Task: estimate the r2SCAN-D4//ωB97X-D3(BJ) result for gaseous MoCl(NCMe)2⁻ (singlet, anion of: bis(acetonitrile)chloromolybdenum).
Answer: relative electronic energy of the triplet (singlet = 0) 0.37 eV